Simulation summary

Calculations on WTiO4 in Cmmm (+3% uniaxial strain along [010]) with PBEsol yield a longest Ti–neighbour distance in the first coordination sphere of 2.061 Å and an avg. transverse strain ε$_T$ of -0.480 %. With PBE, we obtain for ordered Hf$_{0.25}$Ti$_{0.75}$O$_2$ in Cmmm a longest Ti–neighbour distance in the first coordination sphere of 2.040 Å.